Simulation summary

Mo3Fe3Ge2 in Pmmm, -1.5% uniaxial strain along [100] / GGA-PBE / volume 13.8 Å³ per atom
CsCl-type RuSi in Pm-3m, #221, -2% [110] uniaxial strain / GGA-PBE (remark: doubtful) / density of states within about 0.2 eV of the Fermi level 0.129 states/eV per atom